DFT results

TASK on r2SCAN geometries predicts that InGaZnO4 (R3m) containing 3.1×10²¹ cm⁻³ of Tl_Zn defects (25% of Zn sites) (periodically doped crystal, Ga and Zn segregated by layer, neutral dopants, cell held at the pristine r2SCAN size and shape, no spin-orbit interaction) (remark: not checked against measurements; its carriers are neither clearly free nor bound) has a mean energy of the minority-spin Tl s level in the conduction band (above the valence band edge) of 3.39 eV, a bottom of the minority-spin Tl s level in the conduction band (above the valence band edge) of 2.52 eV, a top of the minority-spin Tl s level in the conduction band (above the valence band edge) of 3.69 eV, a filling of the minority-spin Tl s level in the conduction band of 18 % and a share on Tl of the minority-spin Tl s level in the conduction band of 38 %.